Hf in place of one Si atom 4.9 Å below the Ni/Si-terminated NiSi(111) surface, axes b < a < c | r2SCAN+rVV10 on rescaled rev-vdW-DF2 geometries (remark: the same calculation in rev-vdW-DF2 missed its lab check on pure metals) | E_sub (Hf replacing Si, solid Hf and Si as references) 0.53 eV
Ru(10-10) with one top-layer Ru atom replaced by S | rev-vdW-DF2 (remark: this method missed its lab check on pure metals; metastable, as the impurity lies lower away from the site) | substitutional formation energy E_f (μ_S from gaseous H2S minus H2, μ_Ru from bulk solid Ru) -1.36 eV | energy of segregation from the corresponding site 4.6 Å deep to this site (negative if favorable) -3.23 eV
substitutional C at the Si site 1.9 Å below the Co/Si-terminated CoSi2(110) surface | RPBE on rescaled rev-vdW-DF2 geometries (remark: the same calculation in rev-vdW-DF2 missed its lab check on pure metals) | substitutional defect formation energy (μ_C from gaseous CH4 minus 2 H2, μ_Si from bulk solid Si) 3.71 eV | energy of segregation from the corresponding site 3.8 Å deep to this site (negative if favorable) -0.37 eV
single F-for-Si substitution in the terminating Co/Si plane of CoSi(100), structural relaxation displaces fluorine from the site | r2SCAN+rVV10 on rescaled rev-vdW-DF2 geometries (remark: the same calculation in rev-vdW-DF2 missed its lab check on pure metals; the slab may have a lower magnetic state; the clean slab may be magnetic) | substitution energy ΔE_sub (F source: HF gas minus 0.5 H2, Si sink: solid Si) 1.57 eV
oxygen incorporated at one Si lattice site 2.5 Å beneath the Si-terminated (112) surface of MoSi2 (tetragonal) | rev-vdW-DF2 (remark: this method missed its lab check on pure metals; metastable, as a structure with a displaced host atom lies over 1 eV lower) | substitutional formation energy E_f (μ_O from gaseous H2O minus H2, μ_Si from bulk solid Si) 2.94 eV | energy of segregation from the corresponding site 4.4 Å deep to this site (negative if favorable) -0.46 eV
Ti in place of one Ru atom 4.2 Å below the Ru/Si-terminated CsCl-type RuSi(110) surface | RPBE on rescaled rev-vdW-DF2 geometries (remark: the same calculation in rev-vdW-DF2 missed its lab check on pure metals) | E_sub (Ti replacing Ru, solid Ti and Ru as references) 1.00 eV
substitutional Mo on the W site in amorphous Ru46W28N26, arithmetic mean over sites | r2SCAN (remark: not checked against measurements; a learned potential made the glass; only 2 sites gave a value) | E_f of the substitutional defect relative to bulk Mo and bulk W -0.11 eV
Si-terminated C54-TiSi2(111) with one Ti atom 1.8 Å below the surface replaced by Pt, a < b < c setting | rev-vdW-DF2 (remark: this method missed its lab check on pure metals; the clean surface is partly reconstructed) | E_sub (Pt replacing Ti, solid Pt and Ti as references) 1.04 eV | energy of segregation from the corresponding site 4.7 Å deep to this site (negative if favorable) -0.39 eV
S in place of one Cu atom 3.6 Å below the Cu(100) surface | RPBE on rescaled rev-vdW-DF2 geometries (remark: the same calculation in rev-vdW-DF2 missed its lab check on pure metals) | substitutional formation energy E_f (μ_S from gaseous H2S minus H2, μ_Cu from bulk solid Cu) 1.14 eV | energy of segregation from the corresponding site 5.4 Å deep to this site (negative if favorable) 0.08 eV
F in place of one Si atom 0.4 Å below the Si-terminated TaSi2(10-12) surface, F relaxes off the site | r2SCAN+rVV10 on rescaled rev-vdW-DF2 geometries (remark: the same calculation in rev-vdW-DF2 missed its lab check on pure metals) | substitution energy ΔE_sub (F source: HF gas minus 0.5 H2, Si sink: solid Si) -0.94 eV | energy of segregation from the corresponding site 4.2 Å deep to this site (negative if favorable) -3.97 eV
B_Ni defect 3.8 Å beneath the Si-terminated (111) surface of NiSi2 | rev-vdW-DF2 (remark: this method missed its lab check on pure metals) | substitution energy of B for Ni (B referenced to gas-phase BH3 minus 3/2 H2, Ni to ferromagnetic bulk Ni) 2.10 eV
S in place of one Pd atom 1.9 Å below the Pd(100) surface, S relaxes off the site | RPBE on rescaled rev-vdW-DF2 geometries (remark: the same calculation in rev-vdW-DF2 missed its lab check on pure metals) | substitutional formation energy E_f (μ_S from gaseous H2S minus H2, μ_Pd from bulk solid Pd) -0.06 eV | energy of segregation from the corresponding site 3.9 Å deep to this site (negative if favorable) -0.51 eV